Rh [Fm-3m], randomly placed Ir atoms on Rh sites, 5.8 defects per 100 lattice sites
functional: DFT (PBEsol)
typical spacing from one iridium atom to the closest other iridium atom: 3.42 Å
typical shortest Ir–Rh distance for each Ir atom: 2.66 Å
typical spacing from one rhodium atom to the closest other rhodium atom: 2.67 Å

the reaction Al(C2H5)2(dmap)* → Al(C2H5)2* + dmap* on Al/Cu-terminated θ-CuAl2(101), dmap: 1-dimethylamino-2-propoxide
functional: r2SCAN+rVV10//rev-vdW-DF2
remark: the same calculation in rev-vdW-DF2 missed its lab check
energy barrier for the surface reaction from the adsorbed initial state: 0.83 eV
transition-state energy referenced to the vapor-phase reactant: -0.95 eV

Ta_2 cluster on the clean wurtzite ZnO(10-10) surface, best structure found, including reacted configurations
functional: r2SCAN+rVV10
remark: this method missed its lab check; may include a change of the surface itself; it reacts with the surface, and a lower structure may well be missing
energy released per atom when isolated adatoms aggregate into the cluster (positive if exothermic): 0.05 eV

4H-SiC (P63mc) with Pb on 2.78% of the C sites (1.3×10²¹ cm⁻³), periodic array of neutral dopants, site beside 4 Si (hexagonal), at the undoped r2SCAN lattice, site symmetry 3m, no spin-orbit coupling
functional: TASK on r2SCAN geometries
remark: the same calculation in HSE06 missed its lab check; another form is close in energy, and other methods may prefer it; other states lie between the host-like edges
computed ΔE_g on doping (host-like band edges): 0.128 eV